Simulation summary

crystal & symmetry & method & remark & ΔH_mix relative to Cu2TeS (Cmc21) and Cu2SeS (Cmc21) [meV/atom] \\
\hline
Cu4TeSeS2 & #1 & HSE & doubtful: it includes the strain energy of another functional's geometry & 2.923 \\